pristine Ru(0001) against a methylated amorphous SiO$_{2}$ model of SiOCH bearing 2.8 Si-CH$_{3}$ and 1.4 OH groups per nm², initial uptake of tricarbonyl(trimethylenemethane)ruthenium after the inhibitor 3-hexyne (100 Pa; a layer with a one-molecule gap in each cell wherever it stays), under 10 Pa of precursor by transition-state theory on r²SCAN+rVV10 (no better than guessing on published processes) (remark: this method missed its lab check on sticking probabilities; first steps on ideal surfaces, not a film's selectivity; one patch of a glass that a learned potential made; the slab may have a lower form; this approach missed its lab check on selectivity; uptake on Ru(0001) is rough; uptake on SiOCH may be too low) -> lg of the substrate-to-substrate uptake rate ratio, Ru(0001) divided by SiOCH, T = 150 °C -1.4